DFT results

Calculations on the etch step (*O)3Si(CH3) + HF(g) + HF(g) → (*O)3SiF + CH4(g) + HF(g) (HF replacing CH3, with a second HF as the proton's relay) on α-cristobalite SiO2(101) with 4.9 Si-CH3 per nm² (1.63 nm² cell) with r2SCAN+rVV10 yield a Si-F distance at the transition state (a bond that the reaction forms) of 2.08 Å, a F-H distance at the transition state (a bond that the reaction forms) of 1.17 Å, a C-H distance at the transition state (a bond that the reaction forms) of 1.28 Å, a transition-state F-H bond length, shorter of the two bonds broken of 1.12 Å, a transition-state F-H bond length, longer of the two bonds broken of 1.31 Å and a scissile Si–C bond length in the transition structure of 2.06 Å.